At the r²SCAN level, an In atom (bonded to 6 O; 3.12 Å from the defect) at interstitial H (charge +1; as a hydroxyl; nearest metals Ga at 2.5 Å, Ga at 2.5 Å, In at 2.7 Å, In at 2.7 Å and In at 3.0 Å) in amorphous InGaZnO4 (cooled at 3 K/ps) (remark: not checked against measurements; a learned potential made the glass; without the cell's charged background, about 0.2 eV higher per unit of positive charge; with the core hole its sign may differ) shows an initial-state ΔBE(In 1s) vs. the In mean in the defect-free film of -0.27 eV and an initial-state In 1s core-level shift (CLS) from the same atom's binding energy in the pristine structure of -0.01 eV.